DFT results

La-Au-Zn compound LaAu3Zn5 (Cmcm)
functional: r²SCAN
magnetic moment: 0.00 μB per atom

calcium magnesium vanadium oxide (CaMg9V5O15) (Cm)
functional: r²SCAN+U
density: 4.23 g/cm³
energy above competing phases: 35 meV/atom

bismuth aluminum oxide (BiAl2O5) (P21/m)
functional: r²SCAN+rVV10
magnetic moment: 0.00 μB per atom

CuPtFeCrW4 (P-1)
functional: r²SCAN
remark: the magnetic order is undecided
largest atomic moment: 3.13 μB
magnetisation: 0.00 T
size of the spin polarisation at Fermi level: 0.00 %
lead of parallel spins over the best other order: -112 meV per magnetic atom

V3Al2SiO8 (Amm2)
functional: r²SCAN+U
magnetic moment: 0.00 μB per atom

calcium lead selenide (CaPb3Se4) (Pm-3m)
functional: r²SCAN+rVV10
volume: 28.3 Å³ per atom

VBSeS3 (P-1)
functional: r²SCAN+rVV10
largest atomic moment: 1.33 μB
magnetisation: 0.00 T
lead of parallel spins over the best other order: -2 meV per magnetic atom

Ca3MgTcO6 (R-3c)
functional: r²SCAN
largest atomic moment: 1.62 μB
magnetisation: 0.00 T
lead of parallel spins over the best other order: -34 meV per magnetic atom